amorphous WO3 with 4.1 OH per nm² (a model of tungsten's native oxide), reaction O-[C3H9Si]* + HfCl4 → O-HfCl3* + [C3H9Si]Cl at a full inhibitor layer of (dimethylamino)trimethylsilane (bound by SiMe3(NMe2) + H* → SiC3H9* + C2H7N; 2.7 per nm²), less one molecule per cell,, 1.46 nm² cell | r2SCAN+rVV10 (remark: not checked against measurements; one patch of a glass that a learned potential made) | transition-state energy (relative to the separated reactants) 0.90 eV | activation barrier (from the adsorbed state) 2.06 eV | reaction energy (from the separated reactants to the adsorbed products) -0.86 eV | reaction energy (from the separated reactants to the separated products) -0.31 eV
TiN(111), with a full layer of O in the places of the next N, and H on one O in three, reaction O-H* + Mo(MeCp)(CO)2(NO) → O-Mo(CO)2(NO)* + MeCpH (Mo(MeCp)(CO)2(NO) = dicarbonyl(methylcyclopentadienyl)(nitrosyl)molybdenum), 0.93 nm² cell | rev-vdW-DF2//r2SCAN+rVV10 (remark: not checked against measurements; the gaseous product is hardly bound there) | reaction energy (from the separated reactants to the adsorbed products) 0.05 eV
a-In–Ga–Zn–O with cation ratio In:Ga:Zn = 2:2:1, O atom (bonded to 2 In and 1 Ga at 1.86 to 2.15 Å), quenched structure 1, no defects | r2SCAN (remark: such values missed their lab check; a learned potential made the glass) | quadrupole coupling C_Q of ¹⁷O 2.76 MHz | field-gradient asymmetry η 0.67
4H-SiC, Be dopant on a Si site adjacent to the H interstitial, 4H polytype, charge -1, nearly C3v symmetry, local vibrational mode: the 3rd highest of 4, in a phonon gap | HSE06 at r2SCAN's lattice (remark: its lab check passed, but had no case like this) | harmonic wavenumber 680 cm-1
HfO$_2$:Si (antipolar Pbca, 6.25% of cation sites, adjacent cation planes ⊥ polar-phase b filled sequentially), Hf$_{30}$Si$_2$O$_{64}$ supercell, zero stress | r2SCAN (remark: not checked against measurements) | energy relative to the polar Pca21 phase 46.6 meV per formula unit
clean ruthenium (0001) surface, reaction HfCpCl3 → C5H4Cl3Hf* + H* (by C-H scission; HfCpCl3 = trichloro(cyclopentadienyl)hafnium), supercell area 1.01 nm², p$_{gas}$ = 10 Pa | transition-state theory on rev-vdW-DF2//r2SCAN+rVV10 (remark: this method missed its lab check on sticking probabilities; assumes that the H is carried off; the adsorbed molecule has a nearly broken bond) | log10 of the net rate per site in s⁻¹, ignoring competing reactions (150 °C) 1.2 | log10 of the net rate per site in s⁻¹, ignoring competing reactions (250 °C) 3.4 | log10 of the net rate per site in s⁻¹, ignoring competing reactions (350 °C) 4.0 | log10 of the net rate per site in s⁻¹, ignoring competing reactions (450 °C) 4.0
HfPdSi (Pnma), r2SCAN structure, axes b < a < c | HSE06 (remark: its Fermi surface is small, so slight doping could change this greatly) | ballistic conductance per area (across the (001) plane) 0.0338 ×10¹⁵ S/m² | ballistic conductance per area (across the (100) plane) 0.0378 ×10¹⁵ S/m² | ballistic conductance per area (across the (010) plane) 0.0516 ×10¹⁵ S/m² | ballistic conductance per area (across the (110) plane) 0.0497 ×10¹⁵ S/m² | ballistic conductance per area (across the (101) plane) 0.0357 ×10¹⁵ S/m² | ballistic conductance per area (across the (011) plane) 0.0486 ×10¹⁵ S/m²
Sc at the Σ9 (221)[1-10] symmetric tilt grain boundary in fcc Cu, one solute atom per 0.77 nm² | r2SCAN (remark: not checked against measurements) | free-surface segregation energy from a substitutional site in bulk Cu (negative if bound) (solute at its most stable site on either fracture surface) -0.66 eV
two-atom system of uncharged Li and Cd in free space, lowest state found, referenced to the free atoms | scalar-relativistic ωB97M-V (remark: not checked against measurements) | interaction energy (0.1 Å apart) 9665.1 eV | interaction energy (0.125 Å apart) 6659.3 eV | interaction energy (0.15 Å apart) 4837.8 eV | interaction energy (0.2 Å apart) 2867.1 eV | interaction energy (0.25 Å apart) 1854.9 eV | interaction energy (0.3 Å apart) 1239.9 eV
the reaction CH2OH* → CHOH* + H* on Si-terminated IrSi(011) (axes b < a < c) | r2SCAN+rVV10//rev-vdW-DF2 (remark: not checked against measurements) | reaction energy (each species adsorbed separately) 0.20 eV
Al1 Ir1 (Pm-3m, #221), freestanding 0.75 nm thick membrane with (100) surface orientation, made, 5-layer slab, Al-terminated on both sides | PBEsol on rescaled r2SCAN geometries | largest atomic magnetic moment 0.06 μB | lowest atomic magnetic moment (negative if opposed to the largest) -0.06 μB | net sum of the atomic magnetic moments (per 5-atom cell) 0.00 μB
a-InGaZnO$_4$ (cooling rate 3 K/ps), O atom (bonded to 3 In and 1 Ga; to 3 In without the defect; 2.74 Å from the defect) at interstitial H (charge -1; as H on metal; nearest metals Zn at 1.6 Å, In at 1.8 Å, In at 3.4 Å, In at 3.4 Å and Zn at 3.4 Å) | r2SCAN (remark: such values missed their lab check; a learned potential made the glass; usually not the lowest form at this charge; includes a lasting rearrangement of the glass) | quadrupole coupling C_Q of ¹⁷O 2.29 MHz | field-gradient asymmetry η 0.35
a-In–Ga–Zn–O with cation ratio In:Ga:Zn = 5:1:6, Ga atom (bonded to 4 O; 3.30 Å from the defect) at interstitial H (charge -1; as a hydroxyl; nearest metals Zn at 2.4 Å, Zn at 2.5 Å, In at 2.6 Å, In at 2.6 Å and In at 3.1 Å) | LAK on r2SCAN geometries (remark: such values missed their lab check; a learned potential made the glass; it may ionize in a larger cell; metals trap two of the electrons, and in HSE06 such forms are almost never as stable as charge +1; includes a lasting rearrangement of the glass) | quadrupole coupling C_Q of ⁷¹Ga 24.8 MHz
splitting of Al(CH$_3$)Br* into AlBr* and CH$_3$* on the Al$_3$Ta(110) surface with aluminum as the outermost layer | harmonic transition-state theory on r2SCAN+rVV10//rev-vdW-DF2 (remark: the same calculation in rev-vdW-DF2 missed its lab check on barriers; the surface itself rearranges; the saddle has no imaginary mode on a rigid slab) | log10 of the backward rate constant in s⁻¹ (300 °C, per site at unit coverages) 13.0
IrCp(CO) adsorbed on Ir(211) | rev-vdW-DF2 | shortest bond from adsorbate Ir to surface Ir 2.56 Å | shortest bond from adsorbate C to surface Ir 2.07 Å | longest C-C bond length within the adsorbate 1.49 Å | longest Ir-C bond length within the adsorbate 2.12 Å | C-O bond length within the adsorbate 1.18 Å
gas-phase oxidative addition Rh(MeCp) + Si2H6 → Rh(MeCp)(SiH3)2 | ωB97X-D3(BJ) | transition-state entropy at 298 K and 1 bar (relative to the separated reactants, triplet path, step 2 of 2) -167.8 J/(mol K) | zero-point contribution to the transition-state enthalpy (relative to the separated reactants, triplet path, step 2 of 2) 2.6 kJ/mol
OH-terminated amorphous SiO$_2$ (4.1 OH nm⁻²), reaction Mo(CO)6 → Mo(CO)5* + CO at a full inhibitor layer of trimethoxy(propyl)silane (bound by Si(nPr)(OMe)3 + H* → SiC5H13O2* + CH4O; 2.8 per nm²), supercell area 1.45 nm², p$_{gas}$ = 10 Pa | transition-state theory on ωB97M-V//r2SCAN+rVV10 (remark: not checked against measurements; from a constrained structure, not a true saddle; one patch of a glass that a learned potential made; the slab has a lower form; with estimated vibrations) | log10 of the rate constant of the reaction from the adsorbed state in s⁻¹ (250 °C) -22.6
aqueous Si-Cl bond breaking on post-halogen-etch Si (Si(SiH$_3$)$_3$-Cl cluster) with NH$_3$ as the attacking species, 1 M etchant, 3 more waters treated explicitly, associative channel | LC-ωPBE-D3(BJ)/SMD//B3LYP-D4 (remark: this method missed its lab check; rough, as its top isn't a saddle) | Gibbs energy barrier at 25 °C (largest rise from the reactants or any minimum reached first) 47.3 kJ/mol | log10 of the Eyring rate per bond in s⁻¹ (25 °C, 1 mol/L of etchant) 4.5
gas-phase dissociation NHSiMe3 → SiMe3 + NH, parent molecule: trimethylsilylaminyl radical | r2SCAN-D4//ωB97X-D3(BJ) (remark: not checked against measurements) | bond dissociation energy at 0 K 3.84 eV
a-SiO$_2$ with OH:Si = 1:6 (Si$_{36}$O$_{75}$H$_6$ cell), reaction Si-OH + H2O → Si-OH + H2O of one molecule with one Si-OH bond, at one 1.61 Å bond picked for a low transition state, with the attacked Si bonded to 4 O, and the leaving O to 1 H and 1 Si at an angle of 120° to the bond, in the product | r2SCAN+rVV10 (remark: the glass is a bond-switching model) | distance from the attacked Si to the molecule's O 1.61 Å
a 4-atom Sb cluster on a free monolayer of MoS2, with one top S in 16 missing, lowest form found, unreacted with the surface | HSE06+D3(BJ)//r2SCAN+rVV10 (remark: the same calculation in r2SCAN+rVV10 missed its lab check; each separated part has a vacancy of its own) | binding energy per atom against isolated adatoms (positive if bound) -0.97 eV | energy to split into adsorbed clusters of 2 and 2 atoms 0.23 eV
splitting of CH$_2$OH* into CH$_2$* and OH* on the CoSi$_2$(111) surface with silicon as the outermost layer | rev-vdW-DF2 (remark: not checked against measurements) | reaction energy (each species adsorbed separately) -1.05 eV
the reaction Al(CH3CH(CH2)CH3)I2* → Al(CH3CH(CH2)CH3)I* + I* on Al-terminated θ-CuAl2(001) | r2SCAN+rVV10//rev-vdW-DF2 (remark: the same calculation in rev-vdW-DF2 missed its lab check) | activation barrier from the adsorbed reactant 0.22 eV | energy of the transition state relative to the gas-phase reactant -1.85 eV
the gas-phase dissociative electron attachment e⁻ + ZnMeBr → ZnMe⁻ + Br | CCSD(T)//ωB97X-D3(BJ) (remark: not checked against measurements) | thermochemical threshold energy at 0 K 3.33 eV